At the LAK on r2SCAN geometries level, an O atom (bonded to 1 In, 1 Ga and 2 Zn; 3.08 Å from the defect) at interstitial H (charge -1; as H on metal; nearest metals Zn at 1.7 Å, Zn at 1.8 Å, Ga at 3.0 Å, Ga at 3.0 Å and Zn at 3.2 Å) in amorphous InGaZnO4 (remark: such values missed their lab check; a learned potential made the glass; usually not the lowest form at this charge; the sign means little, as η is near 1) shows a quadrupole coupling C_Q of ¹⁷O of -2.59 MHz.